Calculated properties

RbIrS2 in R3m / PET-OMAD-S (machine-learned potential) / formation energy per atom -0.75 eV/atom
W2MoPt in Pmmm / r2SCAN / formation energy per atom 0.11 eV/atom